Computed values

[r2SCAN+rVV10] otherwise bare InP(001)(2×4) mixed-dimer surface, reaction C2H5* → C2H5(g) (desorption of a radical) at a surface In atom, next to an unterminated P atom, 2.77 nm² supercell: length of the In-C bond before it breaks = 2.20 Å